{"formula": "amorphous InGaZnO4", "case": "In atom (bonded to 5 O; 2.76 Å from the defect) at interstitial H (charge +1; as a hydroxyl; nearest metals Ga at 2.5 Å, In at 2.6 Å, In at 2.8 Å, Zn at 2.8 Å and Ga at 2.8 Å)", "xc": "HSE06 on r2SCAN geometries", "remark": "such values missed their lab check, which had only other elements; a learned potential made the glass", "indium-115 quadrupolar coupling C_Q [MHz]": -415}
{"formula": "amorphous In-Zn oxide (In:Zn = 1:5)", "case": "In atom (bonded to 5 O; 1.80 Å from the defect) at an O vacancy (charge +2; the missing O was bonded to 2 In and 2 Zn; nearest metals In at 1.8 Å, Zn at 2.2 Å, Zn at 2.5 Å, In at 2.9 Å and Zn at 3.2 Å)", "xc": "r2SCAN", "remark": "such values missed their lab check, which had only other elements; a learned potential made the glass", "indium-115 quadrupolar coupling C_Q [MHz]": 213, "η_Q": 0.80}
{"formula": "amorphous In-Ga-Zn oxide (In:Ga:Zn = 2:1:1)", "case": "In atom (bonded to 6 O; 2.95 Å from the defect) at interstitial H (charge -1; as a hydroxyl; nearest metals In at 2.6 Å, In at 2.6 Å, Ga at 2.6 Å, In at 3.0 Å and In at 3.1 Å)", "xc": "LAK on r2SCAN geometries", "remark": "such values missed their lab check, which had only other elements; a learned potential made the glass; it may ionize in a larger cell; metals trap two of the electrons, and in HSE06 such forms are almost never as stable as charge +1; includes a lasting rearrangement of the glass", "indium-115 quadrupolar coupling C_Q [MHz]": -188}
{"formula": "amorphous In-Ga-Zn oxide (In:Ga:Zn = 1:1:2)", "case": "In atom (bonded to 5 O; to 6 O without the defect; 3.85 Å from the defect) at an O vacancy holding one H (charge -1; as H on metal; the missing O was bonded to 1 In, 1 Ga and 2 Zn; nearest metals Zn at 1.9 Å, Zn at 1.9 Å, In at 2.5 Å, Ga at 2.9 Å and In at 3.4 Å)", "xc": "HSE06 on r2SCAN geometries", "remark": "such values missed their lab check, which had only other elements; a learned potential made the glass; it may ionize in a larger cell; metals trap two of the electrons, and in HSE06 such forms are almost never as stable as charge +1; includes a lasting rearrangement of the glass", "indium-115 quadrupolar coupling C_Q [MHz]": -250}
{"formula": "amorphous In2O3 (a-In2O3)", "case": "In atom (bonded to 5 O; 2.58 Å from the defect) at an O vacancy holding two H (charge +2; as one H on metal and a hydroxyl; the missing O was bonded to 4 In; nearest metals In at 2.1 Å, In at 2.5 Å, In at 2.8 Å, In at 2.9 Å and In at 3.5 Å)", "xc": "HSE06 on r2SCAN geometries", "remark": "such values missed their lab check, which had only other elements; a learned potential made the glass", "indium-115 quadrupolar coupling C_Q [MHz]": 372}
{"formula": "amorphous mixed oxide of indium, gallium and zinc in the atomic proportions 4:2:3", "case": "In atom (bonded to 5 O; to 6 O without the defect; 2.44 Å from the defect) at an O vacancy (charge 0; the missing O was bonded to 4 In; nearest metals In at 2.2 Å, In at 2.2 Å, In at 2.4 Å, In at 2.4 Å and In at 3.1 Å)", "xc": "LAK on r2SCAN geometries", "remark": "such values missed their lab check, which had only other elements; a learned potential made the glass", "indium-115 quadrupolar coupling C_Q [MHz]": 371}
{"formula": "amorphous mixed oxide of indium, gallium and zinc in the atomic proportions 3:1:1", "case": "In atom (bonded to 5 O; 2.86 Å from the defect) at an O vacancy (charge +2; the missing O was bonded to 2 In and 2 Zn; nearest metals Zn at 2.2 Å, Zn at 2.7 Å, In at 2.9 Å, Ga at 3.1 Å and Ga at 3.1 Å)", "xc": "LAK on r2SCAN geometries", "remark": "such values missed their lab check, which had only other elements; a learned potential made the glass", "indium-115 quadrupolar coupling C_Q [MHz]": 177}
{"formula": "amorphous mixed oxide of indium, gallium and zinc in the atomic proportions 4:1:1", "case": "In atom (bonded to 6 O; 3.68 Å from the defect) at an O vacancy (charge 0; the missing O was bonded to 3 In and 1 Zn; nearest metals Zn at 1.9 Å, In at 2.0 Å, In at 2.1 Å, In at 2.3 Å and In at 3.7 Å)", "xc": "LAK on r2SCAN geometries", "remark": "such values missed their lab check, which had only other elements; a learned potential made the glass; it may ionize in a larger cell", "indium-115 quadrupolar coupling C_Q [MHz]": 105}
{"formula": "amorphous mixed oxide of indium, gallium and zinc in the atomic proportions 3:1:2", "case": "In atom (bonded to 4 O; 2.67 Å from the defect) at interstitial H (charge -1; as a hydroxyl; nearest metals Zn at 2.4 Å, Zn at 2.4 Å, Zn at 2.6 Å, In at 2.6 Å and In at 2.7 Å)", "xc": "r2SCAN", "remark": "such values missed their lab check, which had only other elements; a learned potential made the glass; it may ionize in a larger cell; metals trap two of the electrons, and in HSE06 such forms are almost never as stable as charge +1", "indium-115 quadrupolar coupling C_Q [MHz]": -285, "η_Q": 0.87}
{"formula": "amorphous mixed oxide of indium, gallium and zinc in the atomic proportions 2:1:3", "case": "In atom (bonded to 6 O; 3.57 Å from the defect) at an O vacancy (charge +2; the missing O was bonded to 2 In and 1 Zn; nearest metals Zn at 2.1 Å, In at 2.2 Å, In at 2.3 Å, In at 3.3 Å and Zn at 3.5 Å)", "xc": "r2SCAN", "remark": "such values missed their lab check, which had only other elements; a learned potential made the glass", "indium-115 quadrupolar coupling C_Q [MHz]": 133, "η_Q": 0.74}
{"formula": "amorphous mixed oxide of indium, gallium and zinc in the atomic proportions 10:1:1", "case": "In atom (bonded to 5 O; 3.73 Å from the defect) at interstitial H (charge -1; as a hydroxyl; nearest metals In at 2.6 Å, Ga at 2.7 Å, In at 2.7 Å, In at 3.1 Å and Zn at 3.2 Å)", "xc": "r2SCAN", "remark": "such values missed their lab check, which had only other elements; a learned potential made the glass; metals trap two of the electrons, and in HSE06 such forms are almost never as stable as charge +1; includes a lasting rearrangement of the glass", "indium-115 quadrupolar coupling C_Q [MHz]": -154, "η_Q": 0.66}
{"formula": "amorphous In-Ga-Zn oxide (In:Ga:Zn = 2:1:2)", "case": "In atom (bonded to 5 O; 3.33 Å from the defect) at an O vacancy holding one H (charge -1; as H on metal; the missing O was bonded to 2 Ga and 1 Zn; nearest metals Zn at 1.7 Å, Ga at 1.8 Å, Ga at 2.6 Å, Zn at 2.9 Å and In at 3.2 Å)", "xc": "LAK on r2SCAN geometries", "remark": "such values missed their lab check, which had only other elements; a learned potential made the glass; it may ionize in a larger cell; metals trap two of the electrons, and in HSE06 such forms are almost never as stable as charge +1; includes a lasting rearrangement of the glass", "indium-115 quadrupolar coupling C_Q [MHz]": -196}
{"formula": "amorphous In-Ga oxide (In:Ga = 3:1)", "case": "In atom (with a share of the trapped electrons; neighbours O at 2.15, 2.21, 2.32, 2.44 and 2.62 Å; nearest metal Ga at 2.66 Å; 1.79 Å from the defect) at an O vacancy (charge 0; the missing O was bonded to 3 In and 1 Ga; nearest metals Ga at 1.5 Å, In at 1.8 Å, In at 2.4 Å, In at 3.3 Å and Ga at 3.3 Å)", "xc": "LAK on r2SCAN geometries", "remark": "such values missed their lab check, which had only other elements; a learned potential made the glass; the sign means little, as η is near 1", "indium-115 quadrupolar coupling C_Q [MHz]": -261, "η_Q": 0.92}
{"formula": "amorphous In-Zn mixed oxide with a molar In-to-Zn ratio of 5:1", "case": "In atom (bonded to 6 O; 3.97 Å from the defect) at interstitial H (charge -1; as H on metal; nearest metals In at 1.9 Å, In at 2.0 Å, In at 2.7 Å, In at 2.9 Å and In at 3.4 Å)", "xc": "HSE06 on r2SCAN geometries", "remark": "such values missed their lab check, which had only other elements; a learned potential made the glass; usually not the lowest form at this charge; includes a lasting rearrangement of the glass", "indium-115 quadrupolar coupling C_Q [MHz]": -120}